With harmonic transition-state theory on rev-vdW-DF2, we obtain for HCHO* → CH2* + O* on Mo(110) precovered with 8.9 Cl/nm² (periodic surface cell of 1.12 square nanometres) (remark: this method missed its lab check on clean surfaces' barriers; the layer rearranges into a higher form than its reference, and a lower one may exist; any barrier to entering the layer is left out) a log10 of the reactive sticking coefficient at 300 °C, neglecting site blocking by the layer of -3.5.
Calculations on CH3CH2I* → CH2CH2I* + H* on Ir(111) already carrying 2.9 × 10¹⁴ CH2CHCH2/cm² (periodic surface cell of 1.03 square nanometres) with harmonic transition-state theory on optB88-vdW//rev-vdW-DF2 (remark: the same calculation in rev-vdW-DF2 missed its lab check on clean surfaces' barriers; the layer rearranges into a higher form than its reference, and a lower one may exist; any barrier to entering the layer is left out; further bonds break past the saddle) yield a log10 of the reactive sticking coefficient at 300 °C, neglecting site blocking by the layer of -0.2.